First-principles data

compound, case, method, remark, E_max(proposed path) − E(separately adsorbed products) [eV]
the reaction Si3H8* → SiH3SiH2SiH2* + H* on Ni/Si-terminated NiSi(111) precovered with 1.9 dmap per nm², "1.54 nm² cell, dmap: 1-dimethylamino-2-propoxide", optB88-vdW//rev-vdW-DF2, "the same calculation in rev-vdW-DF2 missed its lab check on clean surfaces' barriers; the layer rearranges into a lower form than its reference; the layer has a lower arrangement that the search missed; getting through the layer probably has a higher barrier; no saddle, as the path falls straight to the products", 1.55